First-principles data

* cubic manganese germanide (Mn3Ge) (Pm-3n), uniaxial strain ∥ [001]: -1%: SevenNet-l3i5 (machine-learned potential) strain energy per atom 0.514 meV atom⁻¹, axial stress under uniaxial loading (tensile positive) -1.500 GPa
* monoclinic InScSi2O7 (C2), +4.5% shear deformation between [010] and [001]: DFT-PBE strain energy per atom 6.485 meV atom⁻¹, σ_shear 3.780 GPa
* monoclinic lithium scandium telluride (LiScTe4) (P21/c), +1.5% shear deformation between [010] and [001]: DFT (LDA) strain energy per atom 0.269 meV atom⁻¹, σ_shear 0.234 GPa
* SnCO4 (I-4), -2.4% biaxial strain in the (001) plane: DFT-PBE strain energy per atom 2.102 meV atom⁻¹, direction-averaged in-plane stress σ_ip (positive for tension) -0.925 GPa
* LaNiHgSi (Cmmm), -1% biaxial strain in the (001) plane: PET-OMat-S (machine-learned potential) strain energy per atom 1.801 meV atom⁻¹, direction-averaged in-plane stress σ_ip (positive for tension) -1.440 GPa
* ε-FeSi-type NiSi, uniaxial strain ∥ [110]: +1.5%: PET-OMat-S (machine-learned potential) strain energy per atom 0.864 meV atom⁻¹, axial stress under uniaxial loading (tensile positive) 1.575 GPa
* stannite-type SnMnCu2S4, +1.5% (001) biaxial strain, out-of-plane dimension fixed: MACE-MPA-0 (machine-learned potential) strain energy per atom 3.808 meV atom⁻¹, direction-averaged in-plane stress σ_ip (positive for tension) 1.905 GPa
* aluminum nitride (AlN), +2.4% (11-20) biaxial strain, out-of-plane dimension fixed: PBE+D3 strain energy per atom 16.93 meV atom⁻¹, direction-averaged in-plane stress σ_ip (positive for tension) 10.18 GPa